DFT results

finite-field PBEsol gives those unreacted O-H bonds that were held in place (4 per cell) around the step O-H* + TiCl4 → O-TiCl3* + HCl on a-InGaZnO<sub>4</sub> (6.9 OH/nm²) (1.2 nm² cell) (remark: not checked against measurements; one small patch, and a learned potential made the glass; the product may have lower forms; each bond is taken as a local mode) a ΣI_IR of their stretches (after the step, E ∥ surface normal) of 57 km/mol.